DFT results

Mo-site K in 3R-molybdenum disulfide was studied in DFT-HSE06, where its zero-phonon line for hole capture in charge state -2 equals 0.69 eV, its relaxation energy E_rel (hole capture, initial charge -2) equals 0.05 eV, its peak emission energy Eem for hole capture at charge -2 (if radiative) equals 0.64 eV and its photoluminescence linewidth at 300 K for recombination of a valence-band hole with the defect in charge state -2 equals 0.11 eV.